ZrTiSn (I4/mmm) was studied in LDA (remark: doubtful: it includes the strain energy of another functional's geometry), where its ΔEf equals -0.47 eV per atom. Within rev-vdW-DF2, a 2D slab of Nb₃Te₂ (I4/mmm) (number of layers: 1) is found to have a ΔEf of -0.27 eV per atom. Fe₄Co₄Ni₅ (I4/m) was studied in r2SCAN, where its ΔEf equals -0.07 eV per atom. Within PBEsol, Ag₅CuAu₂ (Pmm2) is found to have a ΔEf of 0.00 eV per atom. Within r2SCAN+SOC, BaAuGe (P6̄m2) (remark: doubtful: it includes the strain energy of another functional's geometry) is found to have a ΔEf of -0.74 eV per atom. Fe₃Pt₅Ni₂ (P2/m) was studied in MACE-MPA-0 (machine-learned potential), where its ΔEf equals -0.21 eV per atom. Within optB88-vdW, Nb₂Sn₃Pb (Fdd2) (remark: doubtful: it includes the strain energy of another functional's geometry) is found to have a ΔEf of -0.05 eV per atom. Within SCAN+rVV10, MgCdTe2 (I-42d) (remark: doubtful: it includes the strain energy of another functional's geometry) is found to have a ΔEf of -0.70 eV per atom.